Computed values

trigonal CdMgSe2 (space group #156) by MACE-MPA-0+D3(BJ) (machine-learned potential) => atomic volume 27.6 Å3/atom
monoclinic Pt3NiGeSi3 (space group #6) by PBEsol => distance from nickel to the closest atom in its first coordination shell 2.352 Å, maximum first-shell bond length around nickel 2.901 Å
orthorhombic Zn3CTe (space group #47), P = 16 GPa by PBEsol+SOC => calculated energy band gap 0.00 eV
rhombohedral NaCr8O13 (space group #148) by PBE+U => atomic volume 11.2 Å3/atom
hexagonal SrAuBi (space group #194), +1% (10-10) biaxial strain by PBE (remark: without LO-TO splitting) => top zone-centre optical mode 117 1/cm
Al4AsSb3 (space group R3m) by LDA => atomic volume 26.8 Å3/atom
In3GaN4 (space group Pm) by PBEsol => distance from indium to the closest atom in its first coordination shell 2.121 Å, maximum first-shell bond length around indium 2.200 Å
SnWO5 (space group I4mm) by RPBE (remark: doubtful: it includes the strain energy of another functional's geometry) => E_form -1.55 eV per atom
monoclinic Ga4P3As (space group #8), [010] axis strained uniaxially by -1.5% by PET-OMAD-S (machine-learned potential) => energy difference ΔE with respect to the unstrained lattice 1.662 meV/atom, σ_uniaxial (tensile > 0) -1.745 GPa
rhombohedral CaSnNCl (space group #160) by r²SCAN+D3(BJ) => calculated energy band gap 2.03 eV
tetragonal PrNi2Sb2 (space group #139) by PBE (remark: not the ground state) => E_form -0.59 eV per atom
hexagonal YH2Cl (space group #191) by PET-OMAD-S (machine-learned potential) (remark: without LO-TO splitting) => top zone-centre optical mode 1322 1/cm
tetragonal GeSiO4 (space group #119), lattice fixed to that of SnSiO4 by HSE06@PBE => calculated minimum vertical band gap 3.864 eV
orthorhombic TaNb3Se8 (space group #65) by MACE-MPA-0 (machine-learned potential) => E_form -0.63 eV per atom
Al4NPAs2 (space group Pmm2) by r²SCAN+rVV10 => calculated energy band gap 0.00 eV
monoclinic AuCu3Sn4 (space group #12), -2.25% (001) biaxial strain by PBEsol (remark: doubtful) => (001) out-of-plane strain 2.035 %